Simulation summary

RPBE on r2SCAN geometries run on interstitial Nb in amorphous Ni₅₀Ta₅₀, relaxed from the largest voids, site-averaged (remark: the same calculation in r2SCAN missed its lab check; a learned potential made the glass; other atoms move most in some hops; single hops understate the barrier to diffusion) finished: barrier of the easiest single hop = 1.68 eV
r²SCAN run on interstitial Zn in amorphous Ru₇₂B₂₈, relaxed from the largest voids, site-averaged (remark: this method missed its lab check; a learned potential made the glass; some hops end in hardly any well; single hops understate the barrier to diffusion) finished: barrier of the easiest single hop = 1.45 eV